Simulation summary

FeCd₁₃ [C2/m, No. 12] by GGA-PBEsol → Cd-site bond distance averaged over the first neighbor shell 3.052 Å
CsYCd₈ [C2/m, No. 12] by GGA-PBE → Cd-site bond distance averaged over the first neighbor shell 3.099 Å
BaCdOSe [Pm, No. 6] by GGA-PBE (remark: doubtful: the result may have an error that comes from the set-up or the analysis) → Cd-site bond distance averaged over the first neighbor shell 2.361 Å
SnCd4S4Se [R3m], on the lattice of SnGe4S4Se by rev-vdW-DF2 (remark: doubtful: the result may have an error that comes from the set-up or the analysis) → Cd-site bond distance averaged over the first neighbor shell 2.750 Å